[Bi(C₅H₇O₂)(OH)(H₂O)₂]+ in water, roughly square pyramidal, singlet, ligand bound by 2 carbonyl O; ligand, in any protonation state: acetylacetonate by B3LYP-D4/C-PCM with 12 explicit outer waters => mean bond length from Bi to the ligand's carbonyl O 2.308 Å, mean bond length from Bi to hydroxide 2.138 Å, mean bond length from Bi to water 2.516 Å, number of hydrogen bonds donated to the outer waters 5, number of hydrogen bonds accepted from the outer waters 5